Simulation summary

Within DFT-HSE06, LiCrSi₂O₆ [C2/c, No. 15] is found to have a theoretical least direct gap of 5.31 eV. Fe₅Pt₄ [I4/mmm, No. 139] was studied in DFT-r2SCAN, where its shear modulus equals 67.4 GPa, its Young's modulus equals 182 GPa, its Poisson ratio equals 0.35, its density equals 14.1 g/cm³, its hydrostatic bulk modulus equals 207 GPa and its universal anisotropy index equals 0.92.